Calculated properties

BaTaNbS6 (P3, trigonal) was studied in r²SCAN+rVV10, where its S c-axis RMS displacement at 298 K equals 0.145 angstrom and its rms thermal displacement of S atoms normal to the c axis at 298 K equals 0.126 angstrom.
Within r²SCAN+SOC, Y4Co2Zn3 (P2/m, monoclinic) is found to have a Co orbital moment for magnetization along [−0.43 0 1] of 0.061 μ_B and a Co orbital moment for magnetization along [1 0 0.56] of 0.062 μ_B.
Mg vacancy in MgBeSn2As4 (I-4) was studied in hybrid DFT (HSE06), where its (0/-2) transition level above the valence band equals 0.67 eV and its (0/-2) transition level below the conduction band equals 0.60 eV.
SrAg2SnS4 (I222, orthorhombic) was studied in DFT (r2SCAN), where its per-axis rms displacement of Ag atoms from equilibrium at 298 K equals 0.159 angstrom, its per-axis rms displacement of Sr atoms from equilibrium at 298 K equals 0.141 angstrom, its per-axis rms displacement of Sn atoms from equilibrium at 298 K equals 0.106 angstrom and its per-axis rms displacement of S atoms from equilibrium at 298 K equals 0.122 angstrom.
CsRb3Au6S5 (P31m, trigonal) was studied in r²SCAN+rVV10, where its Vzz(Au) equals -51.5 ×10²¹ V/m², its Au-site field-gradient asymmetry parameter equals 0.08, its size of the Au NMR quadrupolar coupling CQ equals 682 MHz and its highest Au NQR frequency equals 341 MHz.
CrFe2SnC (C2/m) was studied in r²SCAN+SOC, where its magnetocrystalline anisotropy constant equals 0.55 MJ/m³ and its magneto-crystalline anisotropy energy E_MCA equals 0.073 meV per magnetic atom.
Within DFT (r2SCAN), Mn2RuIr (P4/mmm, tetragonal) is found to have a size of the Ru NMR quadrupolar coupling CQ of 27.5 MHz, a highest Ru NQR frequency of 8.25 MHz, a Vzz(Ir) of 8.37 ×10²¹ V/m², an Ir-site field-gradient asymmetry parameter of 0.00, a size of the Ir NMR quadrupolar coupling CQ of 165 MHz and a highest Ir NQR frequency of 82.5 MHz.
Within DFT (r2SCAN), BiU2O2 (I4/mmm, tetragonal) is found to have a number of electrons in occupied 5f states per U atom of 3.0, a mean energy of the filled uranium 5f states measured from the Fermi level of -0.79 eV, a number of electrons in occupied 2p states per O atom of 4.6 and a mean energy of the filled oxygen 2p states measured from the Fermi level of -5.96 eV.
Within r²SCAN+U, A-site-ordered perovskite PrCu3Fe4O12 (evaluated at temperature T = 600 K) is found to have a median mean free path of heat-carrying phonons of 37 nm, a median group speed of heat-conducting phonon modes of 3.8 km s⁻¹ and a median heat-carrier lifetime of 10 ps.
Within r²SCAN+U, BiMnO3 (Pnma) is found to have a size of the Mn NMR quadrupolar coupling CQ of 7.34 MHz and a highest Mn NQR frequency of 2.05 MHz.
Within HSE06+SOC, holes in the valence band of strontium orthotitanate (P21/c, monoclinic) (remark: The holes are so heavy that they may hop rather than move in bands, which the calculation assumes) is found to have a max. power factor/τ (T = 600 K) of 11 ×10¹⁰ W/(m K² s) and a max. power factor/τ (T = 900 K) of 12 ×10¹⁰ W/(m K² s).
Within r²SCAN+rVV10, a film of SnO (001) on PbTe (110) is found to have an interface dipole of -0.19 eV.
Within DFT (r2SCAN), LaAuAl4Ge2 (R-3m, rhombohedral) is found to have a size of the Au NMR quadrupolar coupling CQ of 77.5 MHz and a highest Au NQR frequency of 38.7 MHz.
Within r²SCAN shifted to the HSE06 gap, Ce3AgS6 (Cmc21) is found to have an absorption threshold for vertical transitions at α = 10 μm⁻¹ of 1.34 eV.
LaZr on amorphous SiO2 was studied in DFT (r2SCAN) (remark: a learned potential made the glass), where its work of adhesion Wad for rigid separation equals 2.027 J m-2.
Zr3C (R-3m) was studied in DFT (r2SCAN), where its resistivity × MFP, worst axis equals 22.5 ×10⁻¹⁶ Ω m².
A random alloy of Ge0.5Ir0.5O2 (P42/mnm) was studied in DFT (r2SCAN), where its E_f equals -1.34 eV atom⁻¹.
Within DFT (r2SCAN), Ba2In4GaAl3 (P-4m2, tetragonal) is found to have an elastic anisotropy (universal index) of 0.17.
Within r²SCAN shifted to the HSE06 gap, Li2Ca3NpO6 (C2/m, monoclinic) is found to have a calculated optical absorption onset relative to Eg of 0.19 eV, an absorption threshold for vertical transitions at α = 10 μm⁻¹ of 5.00 eV and a limiting efficiency of a 0.5-micrometre-thick solar cell based on the direct absorption spectrum of 0.1 %.
ZrNbCo2 (P21/m, monoclinic) was studied in DFT (r2SCAN) (remark: The state that began with all its spins parallel has moments of quite other sizes, and lies 32 meV per spin above this order in r2SCAN, which is far less than in the model. So its spins don't follow the model, and none of these values can be relied on), where its magnon band width equals 462 meV, its highest magnon speed equals 130 km s⁻¹ and its spin-wave velocity along the slowest direction equals 48 km s⁻¹.
Within r²SCAN+U, FeH2P2O7 (C2/c) (at 600 K) is found to have a 4ph percentage of the scattering rate of heat-carrying modes of 14 and a coherence contribution to lattice thermal conductivity in percent of 34.
Within DFT (r2SCAN), Ni6GeTe2 (I4mm) is found to have an elastic anisotropy (universal index) of 0.94.
FeIr3 (Imm2, orthorhombic) was studied in r²SCAN+SOC, where its Fe orbital magnetic moment (spin quantization axis along b) equals 0.106 μ_B and its orbital moment per Fe atom (M ∥ c) equals 0.091 μ_B.
MnFe4Al3 (P4/mmm, tetragonal) was studied in r²SCAN+SOC, where its orbital moment per Mn atom (M ∥ c) equals 0.004 μ_B and its orbital moment per Mn atom (M ∥ a) equals 0.009 μ_B.